Computed values

amorphous oxide of Ga and Zn in the atomic ratio 1:5, Ga atom (bonded to 4 O; 3.69 Å from the defect) at an O vacancy holding two H (charge 0; as two H on metals; the missing O was bonded to 2 Ga and 1 Zn; nearest metals Ga at 1.7 Å, Zn at 1.9 Å, Ga at 2.9 Å, Zn at 3.4 Å and Zn at 3.6 Å)
functional: HSE06 on r2SCAN geometries
remark: such values missed their lab check; a learned potential made the glass; includes a lasting rearrangement of the glass
quadrupole coupling C_Q of ⁷¹Ga: 21.4 MHz

isolated neutral S–Ar atom pair, lowest electronic state identified
functional: scalar-relativistic r2SCAN
energy of the next electron configuration found above the lowest (0.15 Å apart): 0.26 eV
energy of the next electron configuration found above the lowest (0.2 Å apart): 0.21 eV
energy of the next electron configuration found above the lowest (0.25 Å apart): 0.26 eV
energy of the next electron configuration found above the lowest (0.3 Å apart): 0.56 eV
energy of the next electron configuration found above the lowest (0.7 Å apart): 0.43 eV
energy of the next electron configuration found above the lowest (2.2 Å apart): 0.05 eV

α-Al2O3 [R-3c], O_{i} center, charge +2, spin 1, about C1 symmetry, nucleus: O with 4 Al at 1.91 to 2.18 Å and 1 O at 2.11 Å, 2.11 Å from the atom with the most spin
functional: HSE06
remark: a lower, rearranged state exists; the ground state is unsure
isotropic ¹⁷O hyperfine coupling a: -26.1 MHz
axial ¹⁷O hyperfine coupling b (A∥ = a + 2b): -51.5 MHz
quadrupole coupling eQVzz/h of ¹⁷O: -9.61 MHz
field-gradient asymmetry η: 0.14
net spin on the atom (in its Voronoi cell): 0.628 electrons
net s spin on the atom (in its PAW sphere): 0.011 electrons

amorphous SiO2 (low density), one CO molecule
functional: transition-state theory on r2SCAN on r2SCAN+rVV10 geometries
remark: not checked against measurements; the glass is a bond-switching model; uncertain by an order of magnitude or more; a real film may be far more permeable
log10 of the permeability in mol/(m s Pa) (dilute gas, 25 °C, median over 5 cells): -16.7
log10 of the permeability in mol/(m s Pa) (dilute gas, 200 °C, median over 5 cells): -16.0
log10 of the permeability in mol/(m s Pa) (dilute gas, 400 °C, median over 5 cells): -15.4
log10 of the permeability in mol/(m s Pa) (dilute gas, 900 °C, median over 5 cells): -14.7

SiH3(NiPr2) adsorbed on bare Si0.5Ge0.5(100), with buckled dimers (p(2×2)), coverage 0.82 per nm², intact
functional: r2SCAN+rVV10
remark: this method missed its lab check; one random arrangement of the alloy
adsorption energy (negative if bound): -1.13 eV

ZrF4 in amorphous form, reaction Zr(CH3)2* + F* + CH4(g) → Zr(CH3)3* + HF(g) at a top Zr atom (originally bonded to 6 F), 1.39 nm² surface cell
functional: r2SCAN+rVV10
remark: not checked against measurements; one site of one small amorphous model
reaction energy of the ligand's uptake: 2.98 eV

rocksalt MgO with 2 Mg replaced by Be in a supercell of 16 formula units, one quasi-random cell, (111) film at 0% biaxial strain, space group Cm, pseudocubic axes a ≤ b ≤ c, single domain at 0 K and fixed strain
functional: r2SCAN+rVV10 with PBEsol's Born charges and ε∞
remark: not checked against measurements; r2SCAN+rVV10 misses the rise in permittivity seen in real (Be,Mg)O films
permittivity between fields of ±1 MV/cm (normal to the film): 9.50
polarization induced by 1 MV/cm (normal to the film): 0.75 μC/cm²
energy density stored at 1 MV/cm (normal to the film): 0.38 J/cm³

the Σ5 (310)[001] symmetric tilt grain boundary in C11b WSi2
functional: RPBE
remark: not checked against measurements
grain boundary energy: 1.318 J/m²

O vacancy in the vicinity of the a-SiO2/a-La2O3 interface, 1.8 Å into the amorphous La2O3 from interface 1, total charge 0, reaction: the O vacancy + H2 → 2 H on its cations
functional: r2SCAN+rVV10
remark: one path at one site in one model; a lower spin state wasn't relaxed; not checked against measurements
forward barrier: 0.19 eV

a-InGaZnO (In:Ga:Zn = 3:1:2), Ga atom (bonded to 4 O; 3.16 Å from the defect) at interstitial H (charge +1; as a hydroxyl; nearest metals Zn at 2.4 Å, In at 2.5 Å, In at 2.7 Å, Ga at 3.0 Å and In at 3.0 Å)
functional: r2SCAN
remark: such values missed their lab check; a learned potential made the glass
quadrupole coupling C_Q of ⁷¹Ga: -16.0 MHz
field-gradient asymmetry η: 0.42

Al at the Σ11 (113)[1-10] symmetric tilt grain boundary in fcc Rh, dopant on Rh site, 1.19 dopant atoms/nm²
functional: LAK + Landauer transport
remark: the same calculation in r2SCAN missed its lab check on pure metals' clean boundaries; may not be converged
specific resistance added to the clean boundary's: 0.051 fΩ m²
specific resistance: 0.237 fΩ m²
mean electron reflection probability: 36.0 %
Landauer conductance per area: 1.522 ×10¹⁵ S/m²

ordered Hf0.5Zr0.5O2 [Pc], Y_{Hf} center, net spin moment: 1 μB for charge 0, 0 μB for charge -1
functional: r2SCAN
remark: the same atoms are lower as another defect
mass-weighted displacement ΔQ between the charge states (0/-1): 2.52 amu^½ Å
largest displacement of an atom between the charge states (0/-1): 0.13 Å